Simulation summary

Crystal & Space group & System & Method & Density of states within about 0.2 eV of the Fermi level [states/eV per atom] & Spin polarisation near the Fermi level [%] & Largest spin moment on one atom [μB] \\
\hline
Al2Co3Mn (101) & #123 & t_film = 10.7 Å & GGA-PBEsol & 0.674 & 27.89 & 3.049 \\